{"compound": "Mo3S3Se2Te", "space_group": "Cm", "system": "ε_biax = +1.5% in the (001) plane, all other strains zero", "method": "r2SCAN+D3(BJ)", "strain-induced change in total energy [meV/atom]": 6.605, "direction-averaged in-plane stress σip (positive for tension) [GPa]": 3.408}
{"compound": "rock-salt CaO", "system": "[110], [001] shear strain component = +5.4%", "method": "r²SCAN", "strain-induced change in total energy [meV/atom]": 9.951, "shear stress τ [GPa]": 4.287}
{"compound": "ZnTe", "space_group": "F-43m", "system": "+0.8% uniaxial strain along [111]", "method": "r²SCAN", "strain-induced change in total energy [meV/atom]": 0.468, "uniaxial stress (tension positive) [GPa]": 0.657}
{"compound": "Cs2KCuF6", "space_group": "Fm-3m", "system": "-0.8% biaxial strain in the (111) plane", "method": "MACE-MPA-0 (machine-learned potential)", "strain-induced change in total energy [meV/atom]": 0.413, "direction-averaged in-plane stress σip (positive for tension) [GPa]": -0.443}
{"compound": "Zr8AgAuIn2", "space_group": "C2/m", "system": "+2% biaxial strain in the (001) plane", "method": "r²SCAN", "remark": "doubtful", "strain-induced change in total energy [meV/atom]": 5.545}
{"compound": "GeSi2", "space_group": "P-3m1", "system": "(0001) biaxial strain, ε = +1%", "method": "MACE-MPA-0 (machine-learned potential)", "strain-induced change in total energy [meV/atom]": 2.342, "direction-averaged in-plane stress σip (positive for tension) [GPa]": 1.737}
{"compound": "AgNCO", "space_group": "P21/m", "system": "(001) biaxial strain, ε = +1%", "method": "rVV10", "strain-induced change in total energy [meV/atom]": 0.224, "direction-averaged in-plane stress σip (positive for tension) [GPa]": 0.238}
{"compound": "Al5C3N", "space_group": "P63mc", "system": "uniaxially strained by +1% along [11-20]", "method": "vdW-DF3-opt2", "strain-induced change in total energy [meV/atom]": 0.971, "uniaxial stress (tension positive) [GPa]": 2.774}